First-principles data

low-density amorphous InGaZnO4 (5.24 g/cm³), Ga atom (bonded to 5 O at 1.86 to 2.09 Å), defect-free, quenched sample 3
functional: LAK on r2SCAN geometries
remark: such values missed their lab check; a learned potential made the glass
⁷¹Ga quadrupole coupling constant (C_Q): -10.3 MHz